Computed values

Formula & Space group & System & Theory & Remark & Result \\
\hline
intermetallic YCoGa$_{5}$ & P4/mmm & - & MS2 & - & density of states within about 0.2 eV of the Fermi level 0.279 states/eV per atom \\
rubidium sodium cadmium fluoride (RbNaCdF$_{6}$) & P312 & sheared by +1.5% between the [11$\bar{2}$0] and [0001] axes & r²SCAN & - & calculated band gap 0.00 eV \\
TiPt3S6Te2 & P3m1 & - & PBEsol & doubtful: it includes the strain energy of another functional's geometry & formation energy -0.23 eV per atom \\
Sr$_{4}$N$_{2}$HCl & R$\bar{3}$m & - & PBEsol & - & formation energy -1.11 eV per atom \\
aluminum niobium oxide (AlNbO$_{4}$) & F$\bar{4}$3m & - & SevenNet-0+D3(BJ) (machine-learned potential) & - & bulk modulus 89 GPa \\
Pt$_{3}$SeS$_{3}$Te$_{2}$ & P3m1 & biaxially strained by -2.4% in the (0001) plane & LDA & - & density of states within about 0.2 eV of the Fermi level 0.293 states/eV per atom \\
intermetallic GaAlBi$_{2}$ & R3m & - & HSE06 & without LO-TO splitting & highest zone-center phonon frequency 293 cm⁻¹ \\
Ti$_{2}$GeAsTe$_{2}$ & P$\bar{4}$m2 & - & SCAN+rVV10 & - & formation energy -0.67 eV per atom \\
KAuI2 & C2/m & - & PBEsol & - & mean electronic relative permittivity 2.816; long-wavelength refractive index (mean over directions) 1.678 \\
ScHf3Nb2 & P-62m & - & PBEsol+SOC & - & density of states within about 0.2 eV of the Fermi level 1.249 states/eV per atom \\
rubidium iridium sulfide (RbIrS$_{2}$) & R$\bar{3}$m & - & PBEsol & without LO-TO splitting & highest zone-center phonon frequency 342 cm⁻¹ \\
B19 RhMo & - & ε_[010] = +1.2%, uniaxial & HISS & - & volume 14.2 Å³ per atom \\